Compound & Case & Theory & Remark & ¹⁷O quadrupole coupling constant (C_Q) [MHz] & Quadrupolar asymmetry parameter η_Q \\
\hline
amorphous InGaZnO4 cooled from the melt at 270 K/ps & O atom (bonded to 2 In and 2 Ga; to 2 In, 1 Ga and 1 Zn without the defect; 3.94 Å from the defect) at an O vacancy holding one H (charge -1; as H on metal; the missing O was bonded to 1 In, 1 Ga and 1 Zn; nearest metals Zn at 1.6 Å, In at 2.0 Å, Ga at 2.5 Å, Zn at 3.1 Å and Zn at 3.5 Å) & r²SCAN & such values missed their lab check; a learned potential made the glass; it may ionize in a larger cell; metals trap two of the electrons, and in HSE06 such forms are almost never as stable as charge +1; includes a lasting rearrangement of the glass & 1.30 & 0.88 \\